r2SCAN gives YCo2AsN (space group Cmcm) a (ρλ)_max (worst transport axis) of 23.3 ×10⁻¹⁶ Ω m². r2SCAN predicts that La3In4Al2 (space group C2/m) has a (ρλ)_max (worst transport axis) of 33.6 ×10⁻¹⁶ Ω m². r2SCAN gives CaNi5Si3 (space group Cmcm) a (ρλ)_max (worst transport axis) of 23.3 ×10⁻¹⁶ Ω m². r2SCAN gives MnPt9Sb2 (space group P4/mmm) a (ρλ)_max (worst transport axis) of 44.3 ×10⁻¹⁶ Ω m² and a degree of transport spin polarisation of -6 %. r2SCAN gives Ca3RhCu (space group Pmmn) a (ρλ)_max (worst transport axis) of 31.3 ×10⁻¹⁶ Ω m². r2SCAN gives TlAg2F6 (space group P21/c) a (ρλ)_max (worst transport axis) of 693 ×10⁻¹⁶ Ω m² and a degree of transport spin polarisation of -100 %. r2SCAN+rVV10 gives Y6Ge2SiTe3 (space group C2/m) a (ρλ)_max (worst transport axis) of 100 ×10⁻¹⁶ Ω m². r2SCAN predicts that LaAuSi (space group Immm) has a (ρλ)_max (worst transport axis) of 45.6 ×10⁻¹⁶ Ω m². r2SCAN gives SrNiAl4 (space group Cmcm) a (ρλ)_max (worst transport axis) of 28.3 ×10⁻¹⁶ Ω m². r2SCAN gives Ba2GaSi (space group P21/m) a (ρλ)_max (worst transport axis) of 163 ×10⁻¹⁶ Ω m² and a degree of transport spin polarisation of 22 %. r2SCAN gives Pt3Cu2Au (space group P-3m1) a (ρλ)_max (worst transport axis) of 15.0 ×10⁻¹⁶ Ω m². r2SCAN+rVV10 predicts that Ba2Zn2SnAs4 (space group C2/m) has a (ρλ)_max (worst transport axis) of 901 ×10⁻¹⁶ Ω m².